First-principles data

Formula & Space group & Case & observed & Theory & Remark & ΔH_f [eV per atom] \\
\hline
Hf2PtNiSi2 & R3m, #160 & - & - & r²SCAN+rVV10 & - & -0.95 \\
Ta2AuAl & P4/mmm, #123 & - & - & BEEF-vdW & - & -0.13 \\
AgSn2As3 & Cc, #9 & - & - & PBEsol+D3(BJ) & doubtful: it includes the strain energy of another functional's geometry & 0.08 \\
Li4Ba4Bi3Sb & I4mm & - & - & r2SCAN meta-GGA & - & -1.07 \\
Hf2CN4 & P-3m1, #164 & - & - & HSE06 hybrid DFT & - & -1.17 \\
Cd3Zn4SSe6 & Cm, #8 & - & - & DFT (PBEsol) & - & -0.63 \\
GeBi2S2Te2 & R3m, #160 & two-dimensional (2D) nanosheet, 1-layer & - & rVV10 & - & -0.23 \\
NpI3 & P63/m & - & NpI3 (Cmcm): formation enthalpy -120 kcal/mol (298 K) & DFT (PBEsol) & not the ground state & -0.97 \\
Ba2Ta15O32 & R-3, #148 & - & - & DFT (PBEsol) & - & -2.82 \\
ScZrS3 & P-6c2, #188 & - & - & DFT-LDA & doubtful: it includes the strain energy of another functional's geometry & -1.93 \\
Ti5RhCo4 & P4/mmm, #123 & - & - & HSE06 hybrid DFT & doubtful: it includes the strain energy of another functional's geometry & -0.60 \\
HfTi2N3 & C2/m, #12 & - & - & DFT (PBEsol) & - & -1.95 \\
MoIr3 & P6_3/mmc, #194 & - & - & mBEEF & doubtful: it includes the strain energy of another functional's geometry & -0.35 \\
BaZrN2 & I-42d, #122 & - & - & DFT (PBEsol) & - & -1.34 \\
La4Ni3Pt3Mn2Si8 & C2, #5 & - & - & HSE06 hybrid DFT & - & -0.94 \\
InGaAsP & P1 & - & - & HSE06 hybrid DFT & - & -0.33 \\
YIn5O9 & Cm, #8 & - & - & r²SCAN+rVV10 & doubtful: it includes the strain energy of another functional's geometry & -2.20 \\
Ti3GaN & P4/mbm & - & - & DFT-LDA & doubtful: it includes the strain energy of another functional's geometry & -1.25 \\
MgAl2Se2S2 & C2 & - & - & TM & - & -1.08 \\
ordered NbSe0.75S1.25 & Cm, #8 & - & - & HSE06+D3(BJ) & - & -1.11 \\
NbW3Mo2 & Imma & - & - & vdW-DF3-opt2 & doubtful: it includes the strain energy of another functional's geometry & -0.07 \\
LaAlGeO5 & C2/c, #15 & - & - & DFT (PBEsol) & - & -2.81 \\
Pd8SbSe2 & C2/m & - & - & PET-MAD-S 1.6 (machine-learned potential) & - & -0.28 \\
ZnGaNS & Pmc21 & - & - & SevenNet-l3i5 (machine-learned potential) & - & -0.45 \\